{"formula": "CuAgLa (110) surface", "sg": "No. 12", "case": "t_film = 7.7 Å", "xc": "HSEsol", "density of states within about 0.2 eV of the Fermi energy [states/eV per atom]": 0.583}
{"formula": "CuRu2NbTa2", "case": "(110) film, roughly 8 Å in thickness, outermost Ru sites occupied by Ni", "xc": "DFT-r2SCAN", "density of states within about 0.2 eV of the Fermi energy [states/eV per atom]": 0.739}
{"formula": "NiBiTe", "sg": "P3m1", "case": "(11-20) surface, 16.0 Å film", "xc": "SG4", "density of states within about 0.2 eV of the Fermi energy [states/eV per atom]": 0.481}
{"formula": "AlMn2Si (100) surface", "sg": "No. 139", "case": "t_film = 3.7 Å", "xc": "PBEsol+SOC", "remark": "doubtful", "density of states within about 0.2 eV of the Fermi energy [states/eV per atom]": 1.011}
{"formula": "In3Au2PtY3 (10-10) surface", "sg": "No. 189", "case": "t_film = 19.9 Å", "xc": "DFT-r2SCAN", "remark": "doubtful", "density of states within about 0.2 eV of the Fermi energy [states/eV per atom]": 0.574}
{"formula": "AlTaB (001) surface", "sg": "No. 63", "case": "t_film = 6.2 Å", "xc": "DFT-HSE06", "density of states within about 0.2 eV of the Fermi energy [states/eV per atom]": 0.293}
{"formula": "PdNi5", "sg": "P-3m1", "xc": "r²SCAN+rVV10", "density of states within about 0.2 eV of the Fermi energy [states/eV per atom]": 1.251, "near-E_F spin polarization [%]": -75.28, "maximum local spin moment [Bohr magnetons]": 0.852}
{"formula": "Ca2N2S", "sg": "C2/c", "xc": "TM", "density of states within about 0.2 eV of the Fermi energy [states/eV per atom]": 0.491}
{"formula": "Pd5Pt (100) surface", "sg": "No. 12", "case": "t_film = 6.7 Å", "xc": "DFT (LDA)", "density of states within about 0.2 eV of the Fermi energy [states/eV per atom]": 2.482}
{"formula": "GdBaO3", "sg": "No. 167", "xc": "DFT-r2SCAN", "density of states within about 0.2 eV of the Fermi energy [states/eV per atom]": 0.301, "near-E_F spin polarization [%]": 99.98, "maximum local spin moment [Bohr magnetons]": 6.708}
{"formula": "Sn3Pd2IrLa3 (10-10) surface", "sg": "No. 189", "case": "t_film = 13.1 Å", "xc": "r²SCAN+SOC", "density of states within about 0.2 eV of the Fermi energy [states/eV per atom]": 0.417}
{"formula": "ZnRhSr (110) surface", "sg": "No. 62", "case": "t_film = 7.7 Å", "xc": "DFT-PBEsol", "density of states within about 0.2 eV of the Fermi energy [states/eV per atom]": 0.521}
{"formula": "AlCu5Ni2Pt2 (100) surface", "sg": "No. 5", "case": "t_film = 8.4 Å", "xc": "HISS", "density of states within about 0.2 eV of the Fermi energy [states/eV per atom]": 0.306}
{"formula": "RuTa2Sc (010) surface", "sg": "No. 71", "case": "t_film = 6.7 Å", "xc": "DFT (LDA)", "density of states within about 0.2 eV of the Fermi energy [states/eV per atom]": 1.060}
{"formula": "InRuSc (10-10) surface", "sg": "No. 189", "case": "t_film = 17.5 Å", "xc": "DFT-r2SCAN", "density of states within about 0.2 eV of the Fermi energy [states/eV per atom]": 0.641}
{"formula": "ordered Sr0.5Ca0.5Sn3 (10-11) surface", "sg": "No. 166", "case": "t_film = 11.5 Å", "xc": "N12", "density of states within about 0.2 eV of the Fermi energy [states/eV per atom]": 0.405}